When heavily doped SiGe (F-43m) with 3.12% substitution of Ge by V ([V] = 7.3×10²⁰ cm⁻³) (ordered alloy, periodic dopants in charge state q = 0, undoped lattice parameters from r2SCAN, w/o SOC) is calculated with r²SCAN (remark: not checked against measurements), the mean energy of the majority-spin V d level in the conduction band (above the valence band edge) is 1.26 eV, the bottom of the majority-spin V d level in the conduction band (above the valence band edge) is 0.91 eV, the top of the majority-spin V d level in the conduction band (above the valence band edge) is 1.61 eV, the filling of the majority-spin V d level in the conduction band is 0.0 % and the share on V of the majority-spin V d level in the conduction band is 46 %.